According to r2SCAN, P in the Si(001) surface at a strain of +3.5% and Cl chemical potential Δμ = 0 eV has a surface free energy γs of 0.380 J m-2, an average surface stress σs of 0.253 N/m, a distance to the nearest phase boundary of 1.00 eV and an energy change on segregation of -0.328 eV.